[G0W0@ωB97X-D3(BJ)//ωB97X-D3(BJ)] gaseous CHF2CF2CH2F, name: 1,1,2,2,3-pentafluoropropane (remark: not checked against measurements): binding energy of occupied level 17 (counted from the highest, with levels of like energy grouped) = 40.0 eV
[G0W0@ωB97X-D3(BJ)//ωB97X-D3(BJ)] gaseous CF3CH=CHCF3, name: (E)-1,1,1,4,4,4-hexafluoro-2-butene (remark: not checked against measurements): binding energy of occupied level 17 (counted from the highest, with levels of like energy grouped) = 38.6 eV, binding energy of occupied level 18 (counted from the highest, with levels of like energy grouped) = 41.3 eV